Calculated properties

We ran r2SCAN ΔSCF on a Ga atom (neighbours O at 1.83, 1.85, 1.86 and 1.87 Å; nearest metal Zn at 2.88 Å; 3.97 Å from the defect) at interstitial H (charge +1; as a hydroxyl; nearest metals In at 2.6 Å, Ga at 2.7 Å, Zn at 2.7 Å, Zn at 2.8 Å and Ga at 3.0 Å) in amorphous InGaZnO4 (remark: not checked against measurements; a learned potential made the glass; without the cell's charged background, about 0.2 eV higher per unit of positive charge) and found that its Ga 2p chemical shift in binding energy, referenced to the average of all Ga sites in the defect-free film is -0.17 eV.